h-BN-like Al0.83Sc0.17N with 33.3% Ga substitution on the cation sublattice, layers constrained to be planar, stress-free, one quasi-random Al24Ga16Sc8N48 cell by r²SCAN+rVV10 => unit-cell parameter a 3.368 Å, lattice parameter c 4.363 Å
Al-doped wurtzite Zn0.67Mg0.33O with Al on 8.33% of cation sites and charge-compensating vacancies on 4.17% of cation sites, stress-free, one quasi-random Zn26Mg16Al4O48 cell by HSE06 hybrid DFT (remark: not checked against measurements) => ε_11^S (static, ⊥ c) 7.03, ε_33^S (static) 8.49
Ti_3 supported on Si(100)(2×1)-H, two H per dimer (one on each dimer atom), lowest form found, including any reaction with the surface by rev-vdW-DF2 (remark: the same calculation in r2SCAN+rVV10 missed its lab check; an atom lies within the surface; it reacts with the surface, and a lower structure may well be missing) => average adatom–adatom binding energy per atom of the cluster, isolated-adatom reference (positive = attractive) 1.40 eV, energy per atom relative to the bulk metal 0.67 eV, binding energy per atom relative to free atoms (positive = bound) 4.72 eV
C (Fd-3m), in biaxial tension in (110), equal strains in the plane, free along its normal by r2SCAN meta-GGA => strain energy at 12% biaxial strain 483.4 meV atom⁻¹, strain energy at 14% biaxial strain 624.6 meV atom⁻¹, strain energy at 16% biaxial strain 772.7 meV atom⁻¹, strain energy at 18% biaxial strain 923.3 meV atom⁻¹, strain energy at 20% biaxial strain 1069.8 meV atom⁻¹
V_O at a (100) 180° domain wall in tetragonal PbTiO3, with a and b clamped to SrTiO3, charge +2, defect at (0.5, 0.5, 0) of the non-polar parent's cell, one defect per 65 Å² of wall by HSE06 on r²SCAN+rVV10 geometries (remark: not checked against measurements; the defect partly reverses its neighbours; uncorrected for its images' field, which can attract the wall) => energy of attraction between the defect and the domain wall (negative if they repel) 0.281 eV, magnitude of the energy change of the defect from one domain to the other 0.003 eV
gaseous Sn(NMe2)2(OiPr)2 by PBE0-D3(BJ) => electric dipole moment 0.66 D, HOMO eigenvalue -6.11 eV, calculated ΔE_HOMO-LUMO 5.67 eV, zero-point vibrational energy 943.7 kJ/mol, standard molar entropy S°_m(298 K) 651 J/(mol K), strongest infrared absorption peak, harmonic wavenumber 996 cm^-1
amorphous InGaZnO4, O atom (bonded to 2 In and 1 Ga; 2.55 Å from the defect) at interstitial H (charge -1; as H on metal; nearest metals Zn at 1.7 Å, In at 1.8 Å, Ga at 2.9 Å, Zn at 3.0 Å and In at 3.2 Å) by LAK on r²SCAN geometries (remark: such values missed their lab check; a learned potential made the glass; usually not the lowest form at this charge; includes a lasting rearrangement of the glass) => ¹⁷O QCC (C_Q) 4.49 MHz
In-Ga-Zn oxide (amorphous, 3:1:1 metal atomic ratio), Zn atom (bonded to 5 O at 1.91 to 2.37 Å), defect-free, quenched sample 3 by r2SCAN meta-GGA (remark: such values missed their lab check; a learned potential made the glass) => ⁶⁷Zn quadrupolar coupling constant C_Q 43.5 MHz, quadrupole asymmetry parameter η 0.38
AlCl3(ads) on dehydrated amorphous SiO2, 1.4 free OH per 100 Å², strained Si exposed, coverage 0.69 per nm², reacted: split into AlCl2 (on O) and Cl (on Si), 1 Al-Cl bond opened by rev-vdW-DF2//r²SCAN+rVV10 (remark: the same calculation in r2SCAN+rVV10 missed its lab check; one small patch, and a learned potential made the glass; counts from the monomer, though the vapour can be largely dimers; the surface is metastable, as it has a lower form; other products may be lower) => ΔE_ads, reactive, from the gas phase (exothermic < 0) -2.65 eV
organosilicate glass (SiCOH) with two methyl groups to three Si (modelled as Si27C18O45H54), reaction Si-O + H2S → Si-SH + H-O of one molecule with one Si-O bond, at one 1.64 Å bond picked for a low product, with the attacked Si bonded to 3 O and 1 C, and the leaving O to 2 Si at an angle of 134° to the bond by transition-state theory on r²SCAN+rVV10 (remark: not checked against measurements; the glass is a bond-switching model; may be several orders of magnitude too high; rough, as the saddle's unstable mode wasn't resolved; includes a lasting rearrangement of the glass; no tunnelling or back reaction) => log10 of the number of reactions per bond per second at 25 °C when equilibrated with the gas at 1 bar -27.4
the gas-phase dissociation GaH3(py) → GaH2(py) + H, py: pyridine by r²SCAN-D4//ωB97X-D3(BJ) (remark: not checked against measurements) => 0 K bond dissociation energy 3.21 eV
Si-Si bond cleavage in Si(SiH3)F2-SiH3 (a cluster model of silicon) by HF2⁻ in aqueous solution, 3 further explicit waters, etchant at 1 mol/L, associative path by ωB97M-V/C-PCM//B3LYP-D4 (remark: this method missed its lab check) => ΔG(separated reactants → reactant complex) at 25 °C 14.7 kJ/mol, relative free energy ΔG of the adduct IM1 at 25 °C (separated reactants taken as zero) 1.5 kJ/mol, Gibbs free energy of TS2 (Si–F bond formation with H transfer) relative to the separated reactants at 25 °C 36.3 kJ/mol, relative free energy at 25 °C of the adduct formed as the second intermediate, with the sum of the isolated reactants set to zero 31.0 kJ/mol, Gibbs energy of the third transition state relative to the separated reactants (Si-Si breaks, 25 °C) 66.1 kJ/mol, ΔG(INT3) vs. separated reactants (bond broken, new group on the center, 25 °C) 34.7 kJ/mol
silicon-rich hydrogenated amorphous silicon nitride (SiN:H) with 13% H (modelled as Si52N56H16), reaction Si-N + HF → Si-F + H-N of one molecule with one Si-N bond, at one 1.79 Å bond picked for a low product, with the attacked Si bonded to 3 N and 1 Si, and the leaving N to 3 Si at angles of 111° and 128° to the bond by transition-state theory on r²SCAN+rVV10 (remark: not checked against measurements; the glass is a bond-switching model; may be several orders of magnitude too high; the highest of 2 saddles; no tunnelling or back reaction) => log10(k/s⁻¹) at 25 °C, with the molecule already next to the bond 5.8, log10 of the number of reactions per bond per second at 25 °C when equilibrated with the gas at 1 bar 3.0
an isolated pair of neutral Cl and Cs atoms, lowest electronic state found, classical scattering by the repulsive part of the potential, by centre-of-mass energy by scalar-relativistic Hartree-Fock (remark: not checked against measurements) => diffusion cross-section Q⁽¹⁾ at E = 100 eV 5.10 Å², diffusion cross-section Q⁽¹⁾ at E = 300 eV 2.96 Å², diffusion cross-section Q⁽¹⁾ at E = 1000 eV 1.43 Å², diffusion cross-section Q⁽¹⁾ at E = 3000 eV 0.683 Å²
pair of neutral Mn and Cu atoms in vacuum, lowest electronic state found, the interaction energy over the bare nuclei's repulsion by scalar-relativistic r²SCAN (remark: not checked against measurements) => screening function Φ(R = 0.6 Å) 0.0349, screening function Φ(R = 0.7 Å) 0.0228, screening function Φ(R = 0.8 Å) 0.0154, screening function Φ(R = 0.9 Å) 0.0106, screening function Φ(R = 1 Å) 0.00723, screening function Φ(R = 1.1 Å) 0.00496
In-Ga-Zn oxide (amorphous, 5:1:3 metal atomic ratio), O atom (bonded to 1 Ga and 2 Zn; 2.44 Å from the defect) at interstitial H (charge -1; as H on metal; nearest metals Zn at 1.7 Å, Zn at 1.8 Å, Zn at 1.9 Å, In at 3.3 Å and In at 3.3 Å) by r2SCAN meta-GGA (remark: such values missed their lab check; a learned potential made the glass; usually not the lowest form at this charge) => ¹⁷O QCC (C_Q) 3.55 MHz, quadrupole asymmetry parameter η 0.74